Within RPBE ΔSCF on r2SCAN+rVV10 geometries, a surface Pd atom (bonded to H and 9 Pd; level with the adsorbate-free surface's top heavy atom; one of 5 alike) beside reacted SiH2Cl2 (split into Cl2Si (on Pd) and 2 × H (on Pd)) on adsorbate-free Pd (111) facet (coverage 0.95 per nm²) (remark: its lab check passed, but had no case like this; other products may be lower) is found to have a core-level Pd 3d5/2 binding energy (from the Fermi level, calibrated to one measured line) of 335.05 eV and a core-level Pd 3d5/2 binding-energy shift (relative to the substrate's own line) of -0.03 eV.